At the DFT (PBE) level, In3Ga2AlP6 (space group P3m1) shows a reciprocal of the direction-averaged inverse hole effective mass of 0.224 m₀.

At the DFT-LDA level, PbIn2S2Te2 (space group R3m) shows a formation energy from the elements of -0.22 eV/atom.